First-principles data

SevenNet-0 (machine-learned potential) gives rhombohedral GaSc7N8 in R-3m, no. 166 a lowest optical phonon at the zone centre (negative if imaginary) of 65.09 cm⁻¹. PET-MAD-S 1.6 (machine-learned potential) predicts that monoclinic Ag3Al5 in Cm, no. 8 has a volume of 16.3 Å³ per atom.